BeNa$_2$RbF$_6$ (space group C2/c) was studied in DFT (r2SCAN), where its formation energy relative to the convex hull equals 68 meV/atom, its cohesive energy (E$_{coh}$) equals 4.02 eV/atom and its mass density equals 2.33 g/cm3.

Co$_2$Fe$_7$Zr$_3$ (space group R$\bar{3}$m) was studied in DFT (r2SCAN), where its density of electronic states at ε$_F$ equals 0.76 per eV per atom.